First-principles data

LiGaS2 (space group Pca21)
functional: GGA-PBEsol
ΔE relative to the Pna21 configuration: 88.81 meV atom⁻¹

ZnSnN2 (space group Pm, #6)
functional: r2SCAN+rVV10
remark: doubtful: it includes the strain energy of another functional's geometry
ΔE relative to the Pna21 configuration: 57.38 meV atom⁻¹